DFT results

r²SCAN run on Ta2CrIr (space group P4/mmm, No. 123) finished: a = 3.136 Å, c lattice constant = 6.244 Å, ρ_calc = 16.39 g/cc, mean nearest-neighbor separation = 2.687 Å, smallest first-neighbour distance of tantalum = 2.662 Å, maximum first-shell bond length around tantalum = 3.299 Å
PBEsol run on SnGe (space group Cm) finished: a = 16.04 Å, b-axis lattice constant = 4.317 Å, c lattice constant = 7.454 Å, ρ_calc = 5.555 g/cc, mean nearest-neighbor separation = 2.609 Å, conventional-cell β = 117.6 deg
r²SCAN run on Hg4Zn2S3Se3 (space group P3m1, No. 156), -1.5% biaxial strain in the (0001) plane finished: a = 4.069 Å, c lattice constant = 20.90 Å, ρ_calc = 7.015 g/cc, mean nearest-neighbor separation = 2.488 Å, smallest first-neighbour distance of sulfur = 2.315 Å, maximum first-shell bond length around sulfur = 2.555 Å
r²SCAN run on CsRbBr2 (space group R-3m, No. 166), at 3 GPa finished: a = 4.729 Å, c lattice constant = 23.91 Å, ρ_calc = 4.068 g/cc, mean nearest-neighbor separation = 3.341 Å, average of the 6 shortest interatomic distances from the Rb site = 3.301 Å